Simulation summary

optB88-vdW//rev-vdW-DF2 run on surface reaction CF₂C(O)O_ads → CFC(O)O_ads + F_ads on single-crystal Rh(211) (remark: the same calculation in rev-vdW-DF2 missed its lab check) finished: activation barrier from the adsorbed reactant = 0.68 eV